When BaSrSnTe3 (C2, #5) is calculated with SOGGA (remark: doubtful: it includes the strain energy of another functional's geometry), the mixing energy relative to Ba2SnTe3 and Sr2SnTe3 in the C2/c structure is 9.649 meV atom⁻¹.